HSE06 ΔSCF on r²SCAN+rVV10 geometries predicts that a Mo atom (in Cl3HMoO; bonded to O and 3 Cl, and to O of the surface) of the adsorbed product of the step O-MoCl4* + H2O → O-MoCl3(OH)* + HCl (earlier: MoCl5 binds at O-H and loses Cl as HCl) on hydroxylated α-Al2O3(0001), with 15.3 bridging OH per nm² (coverage 0.73 per nm²) (remark: not checked against measurements; the product may have lower forms; less sure, as electrons probably drifted into a level that the hole pulls down; about the mean of a spin-split line; functionals disagree widely; less sure for a transition metal in a compound) has a core-level Mo 3d5/2 binding-energy shift (relative to Mo bonded to 6 C in gaseous hexacarbonylmolybdenum) of 1.88 eV.